Within r2SCAN, Sn₈AgLa₄ in Pmm2 is found to have a V/N of 29.1 A^3/atom.
Within r2SCAN+rVV10, La₅TeS₄ in Immm is found to have a V/N of 26.9 A^3/atom.